First-principles data

Crystal; System; Theory; Remark; Result
clean W(110) surface; "reaction HfCl4 → HfCl3* + Cl* at a full inhibitor layer of butanoic acid (bound by nPrCOOH → C4H7O* + O* + ½ H2; 4.0 per nm²), less one molecule per cell,, 1.48 nm² cell"; optB88-vdW//r²SCAN+rVV10; "not checked against measurements; from a constrained structure, not a true saddle; the inhibitors move aside, over an unknown barrier"; "ΔE‡ relative to the separated reactants -2.25 eV; inhibitor-induced shift in transition-state energy (inhibited minus uninhibited surface, each at its best site) 0.19 eV"
a-HfO2 with a surface OH coverage of 6.7 per nm²; "reaction O-H* + Hf(MeCp)2Me2 → O-Hf(MeCp)2Me* + CH4 (Hf(MeCp)2Me2 = dimethylbis(methylcyclopentadienyl)hafnium) at a full inhibitor layer of bis(dimethylamino)dimethylsilane (bound by SiMe2(NMe2)2 + H* → SiC4H12N* + C2H7N; 1.7 per nm²), less one molecule per cell,, 1.19 nm² cell"; r²SCAN+rVV10; "not checked against measurements; one patch of a glass that a learned potential made"; "ΔE‡ relative to the separated reactants -0.27 eV; activation barrier from the adsorbed state 1.04 eV; inhibitor-induced shift in transition-state energy (inhibited minus uninhibited surface, each at its best site) 0.24 eV; final-state energy with products adsorbed, relative to reactants at infinite separation -2.27 eV; net reaction energy with reactants and products at infinite separation -1.99 eV"
a-Si3N4 with 4.3 NH2/nm² and 4.3 NH/nm²; "reaction N-H* + Hf(MeCp)2Me(OMe) → N-Hf(MeCp)2(OMe)* + CH4 (Hf(MeCp)2Me(OMe) = methoxo(methyl)bis(methylcyclopentadienyl)hafnium) at a full inhibitor layer of acetic acid (bound by AcOH + NH2* → C2H3O2* + NH3; 4.3 per nm²), less one molecule per cell,, 1.16 nm² cell"; rev-vdW-DF2//r²SCAN+rVV10; "not checked against measurements; a spectator ligand has slipped on or left its metal; its edge-sharing tetrahedra may be unusually reactive; one patch of a glass that a learned potential made; the slab has a lower form"; "ΔE‡ relative to the separated reactants 1.26 eV; activation barrier from the adsorbed state 2.21 eV; inhibitor-induced shift in transition-state energy (inhibited minus uninhibited surface, each at its best site) 1.08 eV; final-state energy with products adsorbed, relative to reactants at infinite separation -0.78 eV; net reaction energy with reactants and products at infinite separation -0.79 eV"
amorphous Al2O3 with 7.2 OH per nm²; "reaction [C6H6N]* + MoCl5 → Cl* + [C6H6N]MoCl4 at a full inhibitor layer of aniline (bound by aniline + OH* → C6H6N* + H2O; 4.5 per nm²), 1.11 nm² cell"; optB88-vdW//r²SCAN+rVV10; "not checked against measurements; a higher saddle may lie on the way; from a constrained structure, not a true saddle; one patch of a glass that a learned potential made; the constraint may raise the top; the slab has a lower form"; "ΔE‡ relative to the separated reactants 1.93 eV; activation barrier from the adsorbed state 2.68 eV"